Simulation summary

Formula; System; Functional; Remark; Result
ligand exchange reaction [Ni(C6H5N3)(H2O)5]²⁺ + C6H5N3 → [Ni(C6H5N3)2(H2O)4]²⁺ + H2O in water; ligand, in any protonation state: benzotriazole; ωB97M-V/SMD//B3LYP-D4 with no outer waters; "this method missed its lab check; the method's mean absolute error on like measurements is 9.3 log units"; "log10 of the complex formation constant at 25 °C 2.2; standard Gibbs free energy change for the reaction at 25 °C -12.4 kJ/mol"
a 4-atom Sn cluster on Ru(0001), with a full layer of H in fcc hollows; unreacted with the surface; DFT (PBEsol); "the same calculation in r2SCAN+rVV10 missed its lab check; the heaped form may be barely stable, or a saddle"; flat-lying to heaped or upright conversion energy 1.96 eV
gaseous PCl2Br; name: bromodichlorophosphine; G0W0@ωB97X-D3(BJ)//ωB97X-D3(BJ); -; "BE of occupied level 1 (levels counted from the highest, degeneracies grouped) 10.3 eV; BE of occupied level 2 (levels counted from the highest, degeneracies grouped) 11.2 eV; BE of occupied level 3 (levels counted from the highest, degeneracies grouped) 12.1 eV; BE of occupied level 4 (levels counted from the highest, degeneracies grouped) 12.8 eV; BE of occupied level 5 (levels counted from the highest, degeneracies grouped) 14.2 eV; BE of occupied level 6 (levels counted from the highest, degeneracies grouped) 14.9 eV"
α-cristobalite SiO2(101) surface with 4.9 single silanol groups per nm²; gain peak (mostly the symmetric C-H stretch of CH3 bonded to N) in the infrared difference spectrum (after less before, reacting groups only, field normal to the surface, 20 cm-1 line width) of the step B-O-H* + Hf(NMe2)4 → B-O-Hf(NMe2)3* + HNMe2 (earlier: BCl3 binds at O-H and loses Cl as HCl, then H2O replaces the grafted group's Cl with OH, releasing HCl (twice)), A_cell = 1.6 nm²; r2SCAN+rVV10; "such values missed their lab check in r2SCAN+rVV10; the product may have lower forms"; harmonic frequency 2938 1/cm